Cu5NiPt4 (P4/mmm), -1% biaxial strain in the (001) plane by r2SCAN meta-GGA (remark: doubtful) → electronic density of states near the Fermi level (within about 0.2 eV) 0.870 states/eV per atom, spin polarization P close to the Fermi level -28.70 %, largest local spin magnetic moment μ_spin 0.488 μB